Crystal & System & Theory & Remark & Result \\
\hline
(-111) face of monoclinic-phase HfO$_2$ hydroxylated to 2.3 terminal and 2.3 bridging OH nm⁻² with 2.3 coadsorbed H$_2$O nm⁻² & O atom (bonded to C, and to Hf of the surface) of intact adsorbed HCOOH, 0.76 nm⁻² coverage & r2SCAN on r2SCAN+rVV10 geometries & at best metastable, as a reacted form is lower & ground-state QTAIM charge of O -1.26 e; Bader atomic charge q(O) in the core-hole final state, hole charge counted -0.73 e; increase in the adsorbate's Bader electron population with the core hole (an overestimate of the charge transfer) 0.21 \\
α-cristobalite SiO$_2$(101) surface with 4.9 single silanol groups per nm² & surface O atom (bonded to Si, and to Sb of the adsorbate; 0.4 Å below the adsorbate-free surface's top heavy atom) beside the adsorbed product of the step O-Sb(OEt)2* + Sb(SiMe3)3 → O-Sb(OEt)(Sb(SiMe3)2)* + SiMe3(OEt) (earlier: Sb(OEt)3 binds at O-H and loses OEt as EtOH), 0.61 nm⁻² coverage & r2SCAN on r2SCAN+rVV10 geometries & the product may have lower forms; less sure, as electrons probably drifted into a level that the hole pulls down & Bader atomic charge q(O) in the core-hole final state, hole charge counted -0.87 e \\
hydroxyl-covered hexagonal La$_2$O$_3$(0001) bearing 10.0 OH groups per square nanometer & surface O atom (bonded to 5 La; 3.3 Å below the adsorbate-free surface's top heavy atom) beside reacted F2 (split into 2 × F (on La)), 0.83 nm⁻² coverage & r2SCAN on r2SCAN+rVV10 geometries & one of several forms of this termination; the surface is metastable, as it has a lower form; other products may be lower; a little less sure, as it converged slowly & Bader atomic charge q(O) in the core-hole final state, hole charge counted -0.85 e \\
hydroxylated wurtzite ZnO(0001), with 5.6 bridging OH per nm² & surface O atom (bonded to Zn, and to Si of the adsorbate; 0.1 Å above the adsorbate-free surface's top heavy atom) beside the adsorbed product of the step O-H* + SiH3(NiPr2) → O-SiH3* + HNiPr2, coverage 0.92 per nm² & r2SCAN on r2SCAN+rVV10 geometries & the slab has an unscreened polarization field; the product may have lower forms & ground-state QTAIM charge of O -1.51 e; Bader atomic charge q(O) in the core-hole final state, hole charge counted -0.91 e \\